Computed values

Crystal, System, Method, Remark, "Core-level Pd 3d5/2 binding energy (from the Fermi level, calibrated to one measured line) [eV]", Core-level Pd 3d5/2 binding-energy shift (relative to the substrate's own line) [eV]
bare Pd(111), "surface Pd atom (bonded to 9 Pd, and to Si of the adsorbate; level with the adsorbate-free surface's top heavy atom; one of 2 alike) beside reacted SiHCl3 (split into Cl3Si (on Pd) and H (on Pd)), coverage 0.95 per nm²", PBEsol ΔSCF on r2SCAN+rVV10 geometries, "its lab check passed, but had no case like this; other products may be lower", 335.34, 0.26